PtLa2Si3 in Fmmm
functional: DFT-r2SCAN
Re(ε) at 633 nm: 4.4
imaginary part of the dielectric function at 633 nm: 20